Computed values

According to r2SCAN+rVV10, SiSe2 (P21/c) has a hole effective mass in the heaviest direction of 3.06 m₀, an energy separation to the next band at the valence band maximum of 0.12 eV, a smallest vertical gap to the next band up among states near the conduction band edge of 0.15 eV and a minimum VB1–VB2 splitting over states near the VBM of 0.00 eV.
According to r2SCAN+rVV10, NaTlSb$_2$S$_4$ (C2) has a hole effective mass in the heaviest direction of 0.59 m₀, an energy separation to the next band at the valence band maximum of 1.48 eV, a smallest vertical gap to the next band up among states near the conduction band edge of 0.18 eV, a minimum VB1–VB2 splitting over states near the VBM of 1.14 eV and a max(m$_e$*, m$_h$*) over all directions of 2.60 m₀.
According to r2SCAN, SbSI (C2/m) has a hole effective mass in the heaviest direction of 3.39 m₀, a density of states effective mass of holes m$_{dh}$ of 2.75 m₀, an energy separation to the next band at the valence band maximum of 0.97 eV and a minimum VB1–VB2 splitting over states near the VBM of 0.22 eV.
According to r2SCAN, CaPbBr$_4$ (P2$_1$2$_1$2) has a hole effective mass in the heaviest direction of 3.80 m₀, an energy separation to the next band at the valence band maximum of 0.50 eV, a smallest vertical gap to the next band up among states near the conduction band edge of 0.00 eV, a minimum VB1–VB2 splitting over states near the VBM of 0.30 eV, a larger of mean m$_e$* and mean m$_h$* at the r²SCAN level of 2.14 m₀ and an average effective mass m* of the heavier carrier relative to that of the lighter carrier, calculated with r²SCAN of 1.60.
At the r2SCAN level, cubic perovskite SrGeO$_3$ shows a hole effective mass in the heaviest direction of 1.72 m₀, an energy separation to the next band at the valence band maximum of 0.00 eV, a smallest vertical gap to the next band up among states near the conduction band edge of 5.00 eV and a minimum VB1–VB2 splitting over states near the VBM of 0.00 eV.
At the r2SCAN+rVV10 level, AlSiSe$_3$ (R$\bar{3}$) shows a hole effective mass in the heaviest direction of 1.05 m₀, an energy separation to the next band at the valence band maximum of 0.87 eV, a smallest vertical gap to the next band up among states near the conduction band edge of 0.89 eV and a minimum VB1–VB2 splitting over states near the VBM of 0.56 eV.
According to r2SCAN+rVV10, CaMnSn (P4/nmm) has a hole effective mass in the heaviest direction of 8.04 m₀, an energy separation to the next band at the valence band maximum of 0.00 eV, a smallest vertical gap to the next band up among states near the conduction band edge of 0.00 eV and a minimum VB1–VB2 splitting over states near the VBM of 0.00 eV.
At the r2SCAN level, K$_2$MgSnS$_4$ (P2/m) shows a hole effective mass in the heaviest direction of 8.63 m₀, an energy separation to the next band at the valence band maximum of 0.30 eV, a minimum same-k energy spacing from the lowest conduction band to the next near the conduction band minimum of 2.57 eV, a minimum VB1–VB2 splitting over states near the VBM of 0.09 eV, an absolute CBM offset between spin channels of 0.00 eV and an energy separation between the VBM and the opposite-spin valence band edge of 0.00 eV.
At the r2SCAN+rVV10 level, Cs2TlSbI6 (I4/m) shows a hole effective mass in the heaviest direction of 0.18 m₀, an energy separation to the next band at the valence band maximum of 1.50 eV, a smallest vertical gap to the next band up among states near the conduction band edge of 0.22 eV, a minimum VB1–VB2 splitting over states near the VBM of 1.39 eV and a larger of the average electron and hole effective masses of 0.20 m₀.
In experiments on CuI (F-43m), the hole mass is 1.4 m_e (from emission band temperature shift, exciton-electron collision emission). At the r2SCAN+rVV10 level, beta-CuI (P$\bar{3}$m1) shows a hole effective mass in the heaviest direction of 2.99 m₀, an energy separation to the next band at the valence band maximum of 0.00 eV, a smallest vertical gap to the next band up among states near the conduction band edge of 1.33 eV, a minimum VB1–VB2 splitting over states near the VBM of 0.00 eV and a larger of the average electron and hole effective masses of 2.24 m₀.
At the r2SCAN+rVV10 level, α-BiI (C2/m) shows a hole effective mass in the heaviest direction of 27.74 m₀, an energy separation to the next band at the valence band maximum of 0.11 eV, a smallest vertical gap to the next band up among states near the conduction band edge of 0.03 eV, a minimum VB1–VB2 splitting over states near the VBM of 0.08 eV and a larger of the average electron and hole effective masses of 0.70 m₀.
According to r2SCAN+rVV10, Zn$_2$SbI (I$\bar{4}$2d) has a hole effective mass in the heaviest direction of 0.86 m₀, an energy separation to the next band at the valence band maximum of 0.39 eV, a smallest vertical gap to the next band up among states near the conduction band edge of 0.77 eV, a minimum VB1–VB2 splitting over states near the VBM of 0.00 eV, an absolute CBM offset between spin channels of 0.00 eV and an energy separation between the VBM and the opposite-spin valence band edge of 0.00 eV.
According to r2SCAN, CaCd$_2$TeO$_6$ (P2$_1$/c) has a hole effective mass in the heaviest direction of 10.45 m₀, an energy separation to the next band at the valence band maximum of 0.13 eV, a smallest vertical gap to the next band up among states near the conduction band edge of 2.00 eV, a minimum VB1–VB2 splitting over states near the VBM of 0.00 eV, an absolute CBM offset between spin channels of 0.00 eV and an energy separation between the VBM and the opposite-spin valence band edge of 0.00 eV.
At the r2SCAN+rVV10 level, ICl (P2$_1$/c) shows a hole effective mass in the heaviest direction of 5.93 m₀, an energy separation to the next band at the valence band maximum of 0.12 eV, a smallest vertical gap to the next band up among states near the conduction band edge of 0.00 eV, a minimum VB1–VB2 splitting over states near the VBM of 0.00 eV, an absolute CBM offset between spin channels of 0.00 eV and an energy separation between the VBM and the opposite-spin valence band edge of 0.00 eV.
At the r2SCAN+rVV10 level, Zn2SeCl2 (P-4m2) (remark: or more) shows a hole effective mass in the heaviest direction of 50 m₀.
At the r2SCAN+rVV10 level, Li$_3$PbI$_5$ (Cm) shows a hole effective mass in the heaviest direction of 1.48 m₀, an energy separation to the next band at the valence band maximum of 0.59 eV, a smallest vertical gap to the next band up among states near the conduction band edge of 0.88 eV, a minimum VB1–VB2 splitting over states near the VBM of 0.44 eV and a limited electron density-of-states effective mass of 1.11 m₀.